First-principles data

At the rev-vdW-DF2 level, the surface reaction Al(CH3)2(ads) + RuCl4(ads) → Al(CH3)2Cl(ads) + RuCl3(ads) on Al-terminated RuAl(100) (remark: this method missed its lab check) shows an E_act vs. separately adsorbed reactants of 0.15 eV.
At the harmonic transition-state theory on r2SCAN+rVV10//rev-vdW-DF2 level, NiHCl* dissociation to NiCl* + H* on the NiAl(110) surface exposing both Al and Ni (remark: the same calculation in rev-vdW-DF2 missed its lab check on barriers) shows a base-10 logarithm of the forward reaction rate constant in s⁻¹ at 200 °C of 10.1, a base-10 logarithm of the forward reaction rate constant in s⁻¹ at 300 °C of 10.7, a base-10 logarithm of the forward reaction rate constant in s⁻¹ at 400 °C of 11.1 and a log10 of the reverse rate coefficient in s⁻¹ per surface site at 300 °C, for unit coverages of the reacting species of 11.4.
At the PBE0-D3(BJ) on r2SCAN+rVV10 geometries level, the reaction Si-N + HBr → Si-Br + H-N of one molecule with one Si-N bond in amorphous SiCN:H with a hydrogen content of 39 at.% (simulation cell Si36N22C28H54) (at one 1.77 Å bond picked for a low transition state, with the attacked Si bonded to 1 H, 1 N and 2 C, and the leaving N to 1 H and 2 Si at angles of 114° and 121° to the bond) (remark: barely checked against measurements; the glass is a bond-switching model; probably about 0.2 eV too low, to judge by coupled cluster on molecules; the highest of 2 saddles) shows a reaction barrier measured from the free molecule and the empty glass of -0.15 eV and a barrier height from the molecule's lowest-energy configuration adjacent to the bond of 0.32 eV.
According to RPBE, scandium impurity at the CSL Σ3 (111)[1-10] symmetric tilt boundary in face-centred cubic copper (1 solute atom per 0.66 nm²) (remark: only its sign in r2SCAN was checked against measurements) has a Rice-Wang change in work of separation per solute atom, solute at its most stable site on either fracture surface (negative if embrittling) of -0.29 eV.
At the HSE06 (relaxed in HSE06) level, V_O in amorphous In-Ga-Zn-O (In:Ga:Zn = 2:1:2 at. ratio) (161-atom supercell, sample 4, E_F at the CBM, referenced to ½O2) (remark: a learned potential made the glass; not checked against measurements; corrected for the glass's own relaxation) shows an E_f + E_m (lowest formation energy, long-range migration barrier), q = +2 of 3.23 eV.
According to ωB97M-V//ωB97X-D3(BJ), the gas-phase dissociation Ru(allyl)I(CO)⁻ → Ru(allyl)(CO) + I⁻ (remark: not checked against measurements) has an energy of dissociation at 0 K of 1.77 eV.
At the ωB97X-D3(BJ) level, the transition state for gas-phase oxidative addition of N2H4 to CuCl to give Cu(NH2)2Cl (on the singlet potential energy surface) (remark: spin-contaminated) shows an abs(ν_imag) of 489 1/cm, a Hirshfeld charge of the first reactant fragment of -0.01 e and a magnitude of the net spin population on the first reactant's atoms of 0.35.
According to r2SCAN+rVV10, the reaction Hf* + TMEDA(g) → Hf(TMEDA)* (TMEDA = tetramethylethylenediamine) at a top Hf atom (originally bonded to 5 F and 1 O) on amorphous HfO2 with 6.7 F per nm² (1.19 nm² cell) (remark: not checked against measurements; a state may be metastable; one patch of a glass that a learned potential made; the surface is metastable, as it has a lower form) has a ΔE_rxn for the ligand-uptake step of -2.17 eV.